## pristine Ru(0001), surface Ru atom (bonded to 9 Ru, and to 2 O of the adsorbate; 0.1 Å above the adsorbate-free surface's top heavy atom) beside the adsorbed product of the step RuO4 → RuO3* + O*, adsorption density 0.99 nm⁻²
r²SCAN on r²SCAN+rVV10 geometries results
remark: the product may have lower forms
ground-state QTAIM charge of Ru: 0.40 e
q_Bader(Ru) with the core hole (hole charge included): 0.08 e

## surface reaction RhCl₃(ads) + AlI₂(ads) → AlClI₂(ads) + RhCl₂(ads) on Al/Rh-terminated RhAl(110)
r²SCAN+rVV10//rev-vdW-DF2 results
remark: this method puts whole depositions too far uphill; a pose with a barely broken bond is lower
reaction energy for separately adsorbed reactants and products: -0.86 eV

## clean Si(100)-p(2×2) surface with asymmetric dimers, reacted HCl (split into Cl (on Si) and H (on Si)), adsorption density 0.85 nm⁻²
r²SCAN on r²SCAN+rVV10 geometries results
remark: other products may be lower
change in the vacuum energy level from the adsorbate-free to the adsorbate-covered surface: 0.07 eV

## I* on Si-terminated IrSi(011) (lattice axes b < a < c)
detailed balance with unit sticking on rev-vdW-DF2 results
remark: this method missed its lab check on binding energies
log10 of the thermal desorption rate constant k_des in s⁻¹ at 200 °C: -12.8
log10 of the thermal desorption rate constant k_des in s⁻¹ at 300 °C: -8.2
log10 of the thermal desorption rate constant k_des in s⁻¹ at 400 °C: -4.9

## amorphous InGaZnO4 (cooled at 270 K/ps), In atom (bonded to 4 O; 3.14 Å from the defect) at an O vacancy holding one H (charge +1; as H on metal; the missing O was bonded to 2 In and 2 Ga; nearest metals Ga at 1.8 Å, In at 2.1 Å, Ga at 2.3 Å, In at 2.5 Å and In at 3.6 Å)
LAK on r²SCAN geometries results
remark: such values missed their lab check, which had only other elements; a learned potential made the glass
¹¹⁵In quadrupole coupling C_Q (eQV_zz/h): 166 MHz

## the reaction C2H5* → CH3CH* + H* on Mo(111)
harmonic transition-state theory on optB88-vdW//rev-vdW-DF2 results
remark: the same calculation in rev-vdW-DF2 missed its lab check on barriers
log10(k_f/s⁻¹) at 200 °C: 6.3
log10(k_f/s⁻¹) at 300 °C: 7.5
log10(k_f/s⁻¹) at 400 °C: 8.4
log10 of the reverse rate constant in s⁻¹ at 300 °C, per site at unit coverages: 5.8

## α-cristobalite SiO2(101) with 4.9 single silanols per nm², reaction O-H* + SiMe3(OMe) → O-SiMe3* + MeOH (first ligand exchange), 1.63 nm² cell
r²SCAN+rVV10 results
remark: not checked against measurements
adsorption energy before reaction (negative if bound): -0.83 eV
reaction energy with both reactants and products at infinite separation: -0.44 eV
E_rxn with the gaseous product still adsorbed, relative to the separated reactants: -1.27 eV
product desorption energy: 0.83 eV

## AlH(N(CH₃)₃)(ads) on Rh(111)
rev-vdW-DF2 results
remark: this method missed its lab check
energy of formation from Al(s), CH₄(g), NH₃(g) and H₂(g): -0.54 eV

## Ti-doped ZnO (P63mc, 2.08% of Zn sites substituted, 8.8×10²⁰ cm⁻³), periodically repeated neutral dopants, lattice constants fixed at the undoped r2SCAN values, no SOC
TASK on r²SCAN geometries results
remark: not checked against measurements; the Fermi level is uncertain
penetration of the Fermi level into the conduction band: 1.366 eV

## BN (space group F-43m), coherent twin boundary on (111), a rotation twin, under 2% tensile biaxial strain in the plane, repeated every 36 Å
HSE06 on r²SCAN geometries results
remark: not checked against measurements; a shift away from the gap comes only from the repetition
computed band gap reduction: -0.062 eV
valence band maximum relative to that of the perfect crystal: -0.005 eV
conduction band offset relative to the perfect crystal (positive upward): 0.056 eV

## 4-layer MoS₂ nanosheet in an AbA-BcB-CaC-BcB arrangement, atomic planes listed from the bottom, A/B/C for anions and a/b/c for cations
DFT (LDA) results
remark: not checked against measurements; the LDA lacks long-range dispersion
interlayer binding energy E_b per interface: 12.64 meV/Å^2

## V_C near SiO₂/4H-SiC on the polar (0001) and (000-1) faces, depth 3.8 Å in the 4H-SiC, SiO₂ on Si-face (0001), interface 1
HISS results
remark: one site in one model; the same calculation in HSE06 missed its lab check
thermodynamic charge-state transition energy (+2/+1) measured from the valence band top of 4H-SiC: 1.73 eV
thermodynamic charge-state transition energy (+1/0) measured from the valence band top of 4H-SiC: 1.96 eV
thermodynamic charge-state transition energy (0/-1) measured from the valence band top of 4H-SiC: 3.03 eV
thermodynamic charge-state transition energy (-1/-2) measured from the valence band top of 4H-SiC: 3.03 eV